Calculations on the S(O) defect (site 2 of 3) in BaNbP2O8 (C2/m) (1/24 substitution) with SCAN+rVV10 (remark: doubtful: it includes the strain energy of another functional's geometry) yield an energy of substitution of 2.95 eV.